Simulation summary

- hexagonal LaYO3 in P-6m2, #187: r2SCAN meta-GGA (remark: without LO-TO splitting) highest optical phonon frequency at Γ 615 cm^-1
- orthorhombic La2Se3 in Fddd, #70: HSE06 hybrid DFT formation energy from the elements -2.23 eV/atom; vs lab value: La2Se3 (I-43d): formation enthalpy -1.93 eV/atom (298 K)
- trigonal Y3AsBi2 in P-3m1, #164, constrained to the Y3PBi2 lattice: HSE06 hybrid DFT calculated band-gap energy 0.00 eV
- trigonal YAgS2 in P-3m1, #164: r2SCAN meta-GGA average volume per atom 21.6 Å3/atom
- orthorhombic B3N2P in Imm2, #44, (100) in-plane biaxial strain of +1.2%: GW (G0W0 from HSE06) calculated band-gap energy 1.84 eV
- delafossite PdCoO2 in R-3m, +2.4% shear strain between [11-20] and [1-100]: v2-sregTM density of states N(E) averaged over approximately EF ± 0.2 eV 0.142 states/eV per atom
- Cu3Al2 in I4/mmm: r2SCAN meta-GGA density of states N(E) averaged over approximately EF ± 0.2 eV 0.220 states/eV per atom, free-carrier plasma energy averaged over all directions 7.328 eV, unscreened plasma energy in the basal plane 7.529 eV, bare c-axis plasma frequency ωp,c 6.908 eV, (ρλ)_avg over directions 10.31 10⁻¹⁶ Ω m², resistivity–mean free path product in the basal plane 9.720 10⁻¹⁶ Ω m²
- 4H-SiC in P6_3mc, #186, +2.4% [11-20] uniaxial strain, lateral dimensions fixed: HSE06+BSE BSE refractive index at 589 nm 2.720; vs lab value: unstrained SiC (4H, P63mc): refractive index 2.6 (300 K, approximate, below the gap and above infrared absorption bands)
- CsKSb2SSe3 in P1, -2.25% biaxial strain in the (001) plane, other dimensions held: SevenNet-0 (machine-learned potential) energy difference ΔE with respect to the unstrained lattice 2.215 meV atom⁻¹, average in-plane stress (σxx + σyy)/2 (tensile > 0) -0.423 GPa
- trigonal Zr3TiBi2As2 in P3m1, #156, constrained to the Zr3TiBi2P2 lattice: r2SCAN meta-GGA density of states N(E) averaged over approximately EF ± 0.2 eV 0.275 states/eV per atom
- tetragonal CoTiNi2N in P4/mmm, #123: PBEsol+DMFT largest local d moment surviving at long times in the paramagnet 0.442 μB, highest instantaneous on-site magnetic moment of the d electrons 1.632 μB, m*/m_band 1.550
- hexagonal SrPt3In2 in P6/mmm, #191: mBEEF formation energy from the elements -0.75 eV/atom